Compound  Symmetry  System  Functional  Result
ZrTi₂S₅Se  No. 8  -  HSE06  calculated smallest direct gap 0.842 eV; hole mass (harmonic mean over directions) 0.259 m_e
SnSi3  R-3m  +3% biaxial strain in the (0001) plane, other dimensions held  HSE06  calculated smallest direct gap 0.573 eV